Simulation summary

With DFT-LDA, we obtain for Si substituting for Al (site 3 of 4) in Al4TeSeS2 in P3m1 (1 in 16) a substitution energy E_sub of 1.92 eV.
With DFT (PBEsol), we obtain for a neutral Ga-on-In antisite (site 2 of 4) in a sheet of In4Ga2Se5S (36-atom cell) (remark: doubtful) an E_vac − E_CBM of 4.30 eV.
Calculations on a neutral missing Br atom (next to 8 Br and 6 Cs) in Br10CdCs6Zn in I-42m (36-atom simulation cell) with DFT (PBE) yield a mean radial displacement of the defect's first coordination shell (positive outward) of -0.075 Å and a maximum atomic displacement in the host lattice of 0.516 Å.
Calculations on ordered Sn0.5Ge0.5Se2 in P2/m with DFT-LDA (remark: doubtful: it includes the strain energy of another functional's geometry) yield a formation energy from the elements of -0.23 eV/atom.